Computed values

| Formula | Symmetry | Case | Theory | Result | measured |
|---|---|---|---|---|---|
| monoclinic ordered Na₀.₅Li₀.₅C | C2/c | -1.5% (001) biaxial strain | PBE0@PBE | theoretical band gap 5.43 eV | - |
| orthorhombic SnO | Pmn2₁ | - | rev-vdW-DF2 | theoretical smallest direct gap 2.070 eV | SnO (P4/nmm): smallest direct gap = 2.27 eV |
| CdBr₂ | - | atomically thin sheet | HSE06@PBE | theoretical smallest direct gap 4.303 eV | - |
| tetragonal SrPbNb₂O₆ | P4/mmm | - | PBE | volume 13.5 Å³ per atom | - |
| cubic Y₂Mn₂S₇ | Fd3̄m | FM spin arrangement | r2SCAN | magnetic moment 0.55 μB per atom | - |
| GaSe | - | atomically thin sheet, uniaxial strain of +3% in the sheet plane, transverse to the shortest primitive vector, no Poisson relaxation | PBE | mean distance to the nearest neighbour 2.488 Å; height between the outermost atoms 4.763 Å; shortest distance from Se to its first shell of neighbours 2.505 Å; longest distance from Se to its first shell of neighbours 2.527 Å | - |
| tetragonal CeRhHg₂In₃ | P4̄m2 | - | PBE | density of states within about 0.2 eV of the Fermi level 1.216 states/eV per atom; spin polarisation near the Fermi level 54.78 %; largest spin moment on one atom 0.539 μB | - |
| Sc2Se3 | Pnma | +2% biaxial strain in the (100) plane | PET-OMat-S (machine-learned potential) | volume 22.0 Å³ per atom | - |